First-principles data

| Formula | System | Theory | Remark | Result |
|---|---|---|---|---|
| isolated system of one neutral iron atom and one neutral niobium atom | b = 0 trajectory on the lowest electronic state found, as a function of relative translational energy | scalar-relativistic MP2 | not checked against measurements | apsis of the collision at 100 eV 0.982 Å; apsis of the collision at 300 eV 0.792 Å; apsis of the collision at 1000 eV 0.594 Å; apsis of the collision at 3000 eV 0.4131 Å |
| isolated system of one neutral phosphorus atom and one neutral palladium atom | b = 0 trajectory on the lowest electronic state found, as a function of relative translational energy | scalar-relativistic LDA | not checked against measurements | apsis of the collision at 1 eV 1.603 Å; apsis of the collision at 3 eV 1.542 Å; apsis of the collision at 10 eV 1.409 Å; apsis of the collision at 30 eV 1.225 Å; apsis of the collision at 100 eV 0.994 Å; apsis of the collision at 300 eV 0.779 Å |
| isolated system of one neutral lithium atom and one neutral antimony atom | b = 0 trajectory on the lowest electronic state found, as a function of relative translational energy | scalar-relativistic LDA | not checked against measurements | apsis of the collision at 1000 eV 0.334 Å; apsis of the collision at 3000 eV 0.2019 Å |
| isolated system of one neutral chromium atom and one neutral iridium atom | b = 0 trajectory on the lowest electronic state found, as a function of relative translational energy | scalar-relativistic LDA | not checked against measurements; lacks spin-orbit coupling, which matters here | apsis of the collision at 1 eV 1.544 Å; apsis of the collision at 3 eV 1.502 Å; apsis of the collision at 10 eV 1.403 Å; apsis of the collision at 30 eV 1.257 Å; apsis of the collision at 100 eV 1.051 Å |
| isolated system of one neutral krypton atom and one neutral lutetium atom | b = 0 trajectory on the lowest electronic state found, as a function of relative translational energy | scalar-relativistic LDA | not checked against measurements | apsis of the collision at 1000 eV 0.678 Å; apsis of the collision at 3000 eV 0.501 Å |
| isolated system of one neutral yttrium atom and one neutral tellurium atom | b = 0 trajectory on the lowest electronic state found, as a function of relative translational energy | scalar-relativistic PBE0 | not checked against measurements | apsis of the collision at 1 eV 2.042 Å; apsis of the collision at 3 eV 1.970 Å; apsis of the collision at 10 eV 1.806 Å; apsis of the collision at 30 eV 1.563 Å; apsis of the collision at 100 eV 1.241 Å; apsis of the collision at 300 eV 0.956 Å |
| isolated system of one neutral lutetium atom and one neutral tungsten atom | b = 0 trajectory on the lowest electronic state found, as a function of relative translational energy | scalar-relativistic r²SCAN | not checked against measurements; lacks spin-orbit coupling, which matters here | apsis of the collision at 1 eV 1.896 Å; apsis of the collision at 3 eV 1.800 Å; apsis of the collision at 10 eV 1.628 Å; apsis of the collision at 30 eV 1.427 Å; apsis of the collision at 100 eV 1.186 Å |
| isolated system of one neutral argon atom and one neutral rhenium atom | b = 0 trajectory on the lowest electronic state found, as a function of relative translational energy | scalar-relativistic r²SCAN | not checked against measurements | apsis of the collision at 300 eV 0.839 Å; apsis of the collision at 1000 eV 0.602 Å; apsis of the collision at 3000 eV 0.4258 Å |
| isolated system of one neutral beryllium atom and one neutral zinc atom | b = 0 trajectory on the lowest electronic state found, as a function of relative translational energy | scalar-relativistic Hartree-Fock | not checked against measurements | apsis of the collision at 1000 eV 0.2981 Å; apsis of the collision at 3000 eV 0.1813 Å |
| isolated system of one neutral yttrium atom and one neutral barium atom | b = 0 trajectory on the lowest electronic state found, as a function of relative translational energy | scalar-relativistic LDA | not checked against measurements | apsis of the collision at 1 eV 2.282 Å; apsis of the collision at 3 eV 2.118 Å; apsis of the collision at 10 eV 1.865 Å; apsis of the collision at 30 eV 1.589 Å; apsis of the collision at 100 eV 1.265 Å; apsis of the collision at 300 eV 0.972 Å |
| isolated system of one neutral germanium atom and one neutral tungsten atom | b = 0 trajectory on the lowest electronic state found, as a function of relative translational energy | scalar-relativistic ωB97M-V | not checked against measurements | apsis of the collision at 300 eV 0.890 Å; apsis of the collision at 1000 eV 0.664 Å; apsis of the collision at 3000 eV 0.4896 Å |
| an isolated pair of neutral Tc and Pt atoms | lowest electronic state found, head-on collision, by centre-of-mass energy | scalar-relativistic MP2 | not checked against measurements; lacks spin-orbit coupling, which matters here | apsis of the collision at 30 eV 1.412 Å |
| isolated system of one neutral arsenic atom and one neutral technetium atom | b = 0 trajectory on the lowest electronic state found, as a function of relative translational energy | scalar-relativistic MP2 | not checked against measurements | apsis of the collision at 3000 eV 0.4501 Å |
| isolated system of one neutral germanium atom and one neutral lead atom | b = 0 trajectory on the lowest electronic state found, as a function of relative translational energy | scalar-relativistic PBE0 | not checked against measurements | apsis of the collision at 300 eV 0.934 Å; apsis of the collision at 1000 eV 0.692 Å; apsis of the collision at 3000 eV 0.508 Å |
| isolated system of one neutral phosphorus atom and one neutral rhodium atom | b = 0 trajectory on the lowest electronic state found, as a function of relative translational energy | scalar-relativistic LDA | not checked against measurements | apsis of the collision at 1000 eV 0.537 Å; apsis of the collision at 3000 eV 0.3663 Å |
| isolated system of one neutral beryllium atom and one neutral manganese atom | b = 0 trajectory on the lowest electronic state found, as a function of relative translational energy | scalar-relativistic LDA | not checked against measurements | apsis of the collision at 1 eV 1.505 Å; apsis of the collision at 3 eV 1.337 Å; apsis of the collision at 10 eV 1.086 Å; apsis of the collision at 30 eV 0.873 Å; apsis of the collision at 100 eV 0.657 Å; apsis of the collision at 300 eV 0.460 Å |